[r2SCAN] SrSn2Se3 (P-3m1), neutral Sr interstitial, 24-atom cell: largest shift of a host atom = 3.281 Å
[HSE06] trigonal SrCuO6I (P312, no. 149), neutral interstitial H, 27-site supercell: largest shift of a host atom = 0.414 Å
[r2SCAN] monoclinic Au3GaAl2 (P21/m, no. 11), neutral interstitial Al, 24-site supercell: largest shift of a host atom = 0.485 Å
[r2SCAN] Cr3GaHfSe8 (R3m), neutral H interstitial, 26-atom cell: largest shift of a host atom = 0.082 Å
[PBEsol] rhombohedral Fe6Co (R-3m, no. 166), neutral interstitial C, 28-site supercell: largest shift of a host atom = 0.339 Å
[r2SCAN] MgHfO3 (R-3), neutral Xe interstitial, 70-atom cell: largest shift of a host atom = 1.193 Å
[PBEsol] hexagonal EuAgP (P63/mmc, no. 194), neutral interstitial N, 24-site supercell: largest shift of a host atom = 0.206 Å
[r2SCAN] trigonal CsScHgF6 (P312, no. 149), neutral interstitial Cs, 27-site supercell (remark: doubtful: a reported test of magnetic order or of stability may not show what is said of it): largest shift of a host atom = 2.517 Å